First-principles data

crystal & symmetry & case & theory & remark & result \\
\hline
wurtzite AlN & P63mc & As on Al's site, charge -3, spin 1/2, about C1 symmetry, nucleus: Al with 4 N at 1.87 to 1.95 Å and 1 As at 2.52 Å, 2.52 Å from the atom with the most spin & DD-PBE0 on HSE06 geometries & this charge is never the stable one & ²⁷Al C$_Q$ -4.61 MHz; Voronoi spin population of the atom 0.088 electrons \\
Si-terminated tetragonal MoSi$_2$(112) with Zn substituted for one first-layer Si atom & - & - & rev-vdW-DF2 & this method missed its lab check on pure metals & Zn_Si defect formation energy with chemical potentials from solid Zn and solid Si 0.08 eV; segregation energy E$_{seg}$ with respect to the same type of site at a depth of 4.4 Å (negative if this site is favoured) -1.11 eV \\
NiSi$_2$P$_3$ & Imm2, #44 & r2SCAN-optimized geometry with lattice parameters a < c < b & LAK & - & ballistic-limit conductance per cross-sectional area, current crossing the (111) plane 0.264 ×10¹⁵ S/m² \\
gaseous SiH(nPr) & - & name: hydrido(propyl)silicon & ωB97M-V//ωB97X-D3(BJ) & not checked against measurements & AEA 0.65 eV \\
a-HfO$_2$ slab with 6.7 surface OH per nm² & - & reaction C3H9Si* + H2O → C3H10OSi + H* at a full inhibitor layer of (dimethylamino)trimethylsilane (bound by SiMe3(NMe2) + H* → SiC3H9* + C2H7N; 2.5 per nm²), in-plane cell area 1.19 nm² & rev-vdW-DF2//r²SCAN+rVV10 & r2SCAN+rVV10 missed its lab check on layers' densities and losses; a higher saddle may lie on the way; one patch of a glass that a learned potential made & activation barrier from the adsorbed state 1.71 eV; ΔE‡ relative to the separated reactants 0.86 eV \\
the aqueous equilibrium [Zn(H2O)6]²⁺ + C2H2N3⁻ ⇌ [Zn(C2H2N3)(H2O)5]⁺ + H2O & - & ligand, in any protonation state: 1,2,4-triazole & r²SCAN-D4/SMD//B3LYP-D4 with no outer waters & the same calculation in ωB97M-V/SMD missed its lab check; the method's mean absolute error on like measurements is 8.8 log units & log K for binding at 25 °C 9.1 \\
silicon carbide (SiC) & F$\bar{4}$3m, #216 & Cu_i at the (111) ESF, charge state +1 & r2SCAN meta-GGA & not checked against measurements & energy of segregation from the guest's lower-energy side of the polar fault to its preferred site within or next to the fault (negative when bound) 0.143 eV \\
the reaction MoO2(CH3)I* → MoO2I* + CH3* on Mo(110) & - & - & harmonic transition-state theory on r²SCAN+rVV10//rev-vdW-DF2 & the same calculation in rev-vdW-DF2 missed its lab check on barriers; the barrier may be too low, as DFT didn't follow the whole path & log10 k$_{fwd}$ (s⁻¹) at 200 °C 10.0; log10 k$_{fwd}$ (s⁻¹) at 300 °C 10.5; log10 k$_{fwd}$ (s⁻¹) at 400 °C 10.9 \\
decomposition of adsorbed SiCl$_2$I$_2$ to adsorbed SiCl$_2$I and adsorbed I on silicon-terminated TiSi(210) (indexed with b < c < a) & - & - & r²SCAN+rVV10//rev-vdW-DF2 & not checked against measurements; an adsorbate has partly split & energy of reaction with all species adsorbed separately -0.82 eV \\
methylated amorphous SiO$_2$ with 2.8 Si-CH$_3$/nm² and 1.4 OH/nm² (model of SiOCH) & - & reaction O-H* + AlMe2(OiPr) → O-AlMe2* + iPrOH (AlMe2(OiPr) = isopropoxodimethylaluminium), cell footprint 1.45 nm², gas pressure set to 10 Pa & transition-state theory on ωB97M-V//r²SCAN+rVV10 & not checked against measurements; an upper limit; one patch of a glass that a learned potential made; the slab may have a lower form & Arrhenius-form activation energy for release of the gaseous product from the surface at 250 °C 1.34 eV; lg(k$_{des}$/s⁻¹) for gaseous product desorption, T = 250 °C 5.2 \\
amorphous 1:1:4 indium-gallium-zinc oxide & - & O atom (bonded to 4 Zn; 2.99 Å from the defect) at an O vacancy holding one H (charge -1; as H on metal; the missing O was bonded to 4 Zn; nearest metals Zn at 1.5 Å, Zn at 1.7 Å, In at 2.1 Å, Zn at 2.7 Å and Zn at 3.3 Å) & r2SCAN meta-GGA & not checked against measurements; a learned potential made the glass; it may ionize in a larger cell; metals trap two of the electrons, and in HSE06 such forms are almost never as stable as charge +1; without the cell's charged background, about 0.2 eV higher per unit of positive charge; with the core hole its sign may differ & O 1s binding energy shift without final-state effects, relative to the O average in the defect-free film 0.06 eV; ΔE$_B$(O 1s, initial state) with respect to the same site in the defect-free cell 0.06 eV \\
hydroxylated monoclinic ZrO2(-111), with 4.5 bridging OH per nm² & - & reaction C6H11O* + H2 → C6H12O + H* at a full inhibitor layer of 3-hexyne (bound by hexyne + H* → C6H11*; 3.0 per nm²), 1.33 nm² cell, gas at 10 Pa & transition-state theory on ωB97M-V//r²SCAN+rVV10 & r2SCAN+rVV10 missed its lab check on layers' densities and losses; a higher saddle may lie on the way & log10(net TOF / s⁻¹) at 150 °C, without competing reactions -18.7; log10(net TOF / s⁻¹) at 250 °C, without competing reactions -13.5; log10(net TOF / s⁻¹) at 350 °C, without competing reactions -10.1; log10(net TOF / s⁻¹) at 450 °C, without competing reactions -8.1 \\
tetragonal P42/nmc phase of Hf$_{0.5}$Zr$_{0.5}$O$_2$ with Gd (6.25% of cation sites) and Ga (6.25% of cation sites), charge-balanced by vacancies on 3.12% of the O sublattice & - & zero stress, one Hf$_{14}$Zr$_{14}$Gd$_2$Ga$_2$O$_{62}$ special quasirandom structure (SQS) & r²SCAN+rVV10 & - & density (ρ) 8.145 g/cc; effective phonon frequency of the polar modes 251 cm⁻¹ \\
dissociative (e,2e) reaction of gas-phase SiF(NH$_2$)$_3$ leading to neutral Si(NH$_2$)$_3$ and the F⁺ ion & - & - & CCSD(T)//ωB97X-D3(BJ) & not checked against measurements & thermodynamic energy threshold E$_{thr}$ at 0 K 24.42 eV \\
wurtzite zinc oxide & - & complex formed by Zn-site Si and a Zn vacancy defect, charge +1, spin 1/2, about C1 symmetry, nucleus: O with 4 Zn at 1.96 to 1.99 Å, 3.01 Å from the atom with the most spin & HSE06 hybrid DFT & - & local p-channel spin population (PAW-sphere projection) 0.029 electrons \\
isolated neutral He–Br atom pair & - & lowest-lying state found, unrestricted orbitals & scalar-relativistic r²SCAN & - & number of spin-up minus spin-down electrons with the atoms 0.3 Å apart 1; number of spin-up minus spin-down electrons with the atoms 0.35 Å apart 1; number of spin-up minus spin-down electrons with the atoms 0.4 Å apart 1; number of spin-up minus spin-down electrons with the atoms 0.45 Å apart 1; number of spin-up minus spin-down electrons with the atoms 0.5 Å apart 1; number of spin-up minus spin-down electrons with the atoms 0.6 Å apart 1 \\
single ruthenium atom supported on bare α-Al$_2$O$_3$(0001) & - & - & HSE06//r²SCAN+rVV10 & the same calculation in r2SCAN+rVV10 missed its lab check on barriers; assumes that the spin changes freely along the path; functionals disagree on its spin & activation energy for adatom hopping along the easiest direction 0.270 eV \\
bare tungsten(110) versus amorphous HfO$_2$, OH coverage 6.7 nm⁻² & - & initial uptake of tetrakis(dimethylamido)hafnium after the inhibitor iodoethane (100 Pa; a full layer wherever it stays), at 10 Pa precursor & transition-state theory on r²SCAN+rVV10 (no better than guessing on published processes) & this method missed its lab check on sticking probabilities; first steps on ideal surfaces, not a film's selectivity; one patch of a glass that a learned potential made; the limits are for a further step that takes 1 s or no time; this approach missed its lab check on selectivity; uptake on HfO2 may be too high; uptake on W(110) may be too high & lower bound on the base-10 logarithm of the uptake rate on W(110) relative to HfO$_2$ at 150 °C -15.5; lower bound on the base-10 logarithm of the uptake rate on W(110) relative to HfO$_2$ at 250 °C -14.6; lower bound on the base-10 logarithm of the uptake rate on W(110) relative to HfO$_2$ at 350 °C -13.9; upper limit of the common logarithm of the uptake rate on W(110) divided by that on HfO$_2$, 150 °C -11.4; upper limit of the common logarithm of the uptake rate on W(110) divided by that on HfO$_2$, 250 °C -11.3; upper limit of the common logarithm of the uptake rate on W(110) divided by that on HfO$_2$, 350 °C -11.2 \\
gas-phase dissociative ionization e⁻ + ZnEt(NH2) → Zn(NH2) + C2H5⁺ + 2 e⁻ & - & - & CCSD(T)//ωB97X-D3(BJ) & not checked against measurements & thermodynamic energy threshold E$_{thr}$ at 0 K 11.23 eV \\
isolated neutral Ar–Ar atom pair & - & lowest-lying state found, central collision (b = 0), energy in the centre-of-mass frame & scalar-relativistic r²SCAN & this method missed its lab check on noble gases' repulsion below 80 eV & closest-approach distance at 1 eV 2.432 Å; closest-approach distance at 3 eV 2.119 Å; closest-approach distance at 10 eV 1.746 Å; closest-approach distance at 30 eV 1.364 Å; closest-approach distance at 100 eV 0.986 Å; closest-approach distance at 300 eV 0.717 Å \\
gas-phase reaction Nb(CH3O)5 → Nb(CH3O)3(HCHO) + CH3OH & - & - & r²SCAN-D4//PBE0-D3(BJ) & not checked against measurements & reaction enthalpy at 298 K 164.3 kJ mol⁻¹ \\
the gas-phase reaction W2O2Cl8 → 2 WOCl4 & - & - & CCSD(T)//PBE0-D3(BJ) & not checked against measurements & heat of dissociation at 298 K 45.2 kJ mol⁻¹ \\
the aqueous cleavage of the Si-O bond of Si(OSiH3)2(OH)-OSiH3 (a cluster model of SiO2) by water (helped by ethylenediamine) & - & 3 further explicit waters, etchant at 1 mol/L, associative path & PBE0-D3(BJ)/SMD//B3LYP-D4 & this method missed its lab check & Gibbs free energy of activation ΔG‡ at 25 °C for the greatest climb from the reactants or any previously reached minimum 52.4 kJ mol⁻¹; log10(k$_{Eyring}$/s⁻¹) per bond at 25 °C with 1 mol/L etchant 3.6 \\
otherwise H-covered Si(110) & - & reaction SiHCl3(g) → SiHCl2* + Cl* (dissociative adsorption; SiHCl2 goes to the Ge atom and Cl to the Si atom) at two bonded surface atoms (bare Si and bare Ge), 1.25 nm² cell & r²SCAN+rVV10 & - & d(Si–Ge) at the TS (bond formed) 2.97 Å; d(Cl–Si) at the TS (bond formed) 2.37 Å; d(Si–Cl) at the TS (bond cleaved) 2.21 Å; lower bound on the TS imaginary frequency 90 cm⁻¹ \\
Ir(111), with a quarter layer of O in fcc hollows (2×2) & - & C atom (in C2H5; bonded to 3 H and C) of reacted ZnEt2 (split into C2H5Zn (on Ir) and C2H5 (on Ir)), coverage 0.98 per nm² & PBEsol ΔSCF on r²SCAN+rVV10 geometries & its lab check passed, but had no case like this; other products may be lower & C 1s BE (vs. E$_F$, one-point calibration to experiment) 283.37 eV \\
amorphous 5:1:6 indium-gallium-zinc oxide & - & In atom (bonded to 5 O; 3.09 Å from the defect) at interstitial H (charge +1; as a hydroxyl; nearest metals Zn at 2.4 Å, Zn at 2.4 Å, In at 2.5 Å, Zn at 2.8 Å and In at 2.9 Å) & r2SCAN meta-GGA & not checked against measurements; a learned potential made the glass; without the cell's charged background, about 0.2 eV higher per unit of positive charge; with the core hole its sign may differ & In 1s binding energy shift without final-state effects, relative to the In average in the defect-free film -0.02 eV; ΔE$_B$(In 1s, initial state) with respect to the same site in the defect-free cell 0.00 eV \\
silver (111) surface, bare before adsorption, with 10.4 × 10¹⁴ I atoms/cm² adsorbed & - & 0.86 nm² slab cell & r²SCAN+rVV10 & a rebuilt layer, which a real surface needn't reach & q_I from Bader charge analysis, averaged over added I with 4 Ag in the first coordination shell -0.30 e; mean length of the I-Ag bonds formed by added I with Ag coordination number 4 2.997 Å \\
nucleophilic cleavage by F⁻ of the Si–N bond in the Si(NH$_2$)F$_2$-NH$_2$ cluster model of Si3N4 in aqueous media & - & associative pathway, 3 additional explicit waters, etchant concentration 1 mol/L & ωB97M-V/C-PCM//B3LYP-D4 & this method missed its lab check; in ωB97M-V/SMD it lies below a neighboring minimum, so is no barrier from that side & Gibbs free energy change at 25 °C from the separated reactants to the third transition state (2 H transfers) 22.6 kJ mol⁻¹ \\
bulk Cu crystal & Fm-3m & etch reaction Cu(s) + HCl(g) + PF3(g) → CuCl(PF3)(g) + 0.5 H2(g) & r²SCAN+rVV10 & - & energy of the overall reaction per atom removed 0.39 eV \\
atomic nitrogen on the (0001) surface of ruthenium precovered with 1.9 ethylcyclopentadienyl groups per square nanometer & - & slab cell with a surface area of 1.59 nm² & RPBE//rev-vdW-DF2 & the same calculation in rev-vdW-DF2 missed its lab check on clean surfaces & formation energy with NH$_3$(g) and H$_2$(g) as reference states -0.03 eV \\
greenockite (cadmium sulfide) & - & As interstitial & r²SCAN+rVV10 & this charge state isn't settled & shortest As–S bond length, q = +3 2.34 Å; shortest As–S bond length, q = +1 2.30 Å; shortest As–S bond length, q = 0 2.26 Å; shortest As–S bond length, q = -1 2.29 Å \\
gas-phase dissociative ionization e⁻ + Hdmae → (CH3)2NCHCH2OH⁺ + H + 2 e⁻ & - & parent molecule: 2-dimethylaminoethanol & r²SCAN-D4//ωB97X-D3(BJ) & - & thermodynamic energy threshold E$_{thr}$ at 0 K 9.11 eV \\